crystal & space group & case & measured & method & remark & formation energy [eV per atom] \\
\hline
Cr4Mo3WN8 & P-3m1 & - & - & PET-OMat-S (machine-learned potential) & - & -0.49 \\
C16 Zr2Rh & - & - & - & LDA & doubtful: it includes the strain energy of another functional's geometry & -0.55 \\
CsRbNa2H4O4 & #8 & - & - & PBE & - & -1.27 \\
ordered Hf0.5Zr0.5Cl4 & #3 & - & - & rVV10 & doubtful: it includes the strain energy of another functional's geometry & -2.03 \\
Ta2W2CN3 & Imm2 & - & - & PET-OMat-S (machine-learned potential) & - & -0.67 \\
La2Au6SnSiAl2 & #12 & - & - & r²SCAN & doubtful: it includes the strain energy of another functional's geometry & -0.59 \\
NiCoB2 & #11 & - & - & PBEsol & - & -0.39 \\
MgMn6Sn3Ge3 & #187 & - & - & PET-OMat-S (machine-learned potential) & - & -0.05 \\
HfPtSe4 & #164 & - & - & vdW-DF & - & -0.85 \\
3R-MoS2 & R3m & sheet, 1 layer & - & PBE+D3(BJ) & - & -0.91 \\
LuLaTe6 & #38 & - & - & PET-OMat-S (machine-learned potential) & doubtful: it includes the strain energy of another functional's geometry & -0.92 \\
Mn2VSbTe5 & #156 & sheet, 1-layer & - & PBE+D3(BJ) & - & -0.07 \\
TaMoC2 & #187 & - & - & PBEsol & - & -0.24 \\
CSi7 & #6 & - & - & MACE-MPA-0 (machine-learned potential) & - & 0.16 \\
argentic oxide & #88 & - & AgO (P21/c): formation enthalpy -12.15 kJ/mol (298 K) & PBEsol & doubtful & -0.14 \\
VMoN2 & P-3m1 & - & - & r²SCAN & doubtful: it includes the strain energy of another functional's geometry & -0.90 \\
Zr3CN2 & #182 & - & - & r²SCAN & doubtful: it includes the strain energy of another functional's geometry & -1.58 \\
CoCu & #12 & - & - & PBEsol & - & 0.16 \\
SrInAs & #156 & - & - & BLYP+D3 & - & -0.99 \\
InGaO3 & #161 & - & - & r²SCAN & - & -1.93 \\
β-Y2Si2O7 & C2/m & - & - & PBEsol & - & -3.34 \\
ε-FeSi & P213 & - & formation enthalpy -19 kcal/mol (298 K) & PBEsol & - & -0.64 \\
Ga2AlBAs4 & #156 & - & - & r²SCAN & doubtful: it includes the strain energy of another functional's geometry & -0.24 \\
Co4PdPtNi8 & P2/m & - & - & MACE-MPA-0 (machine-learned potential) & - & 0.06 \\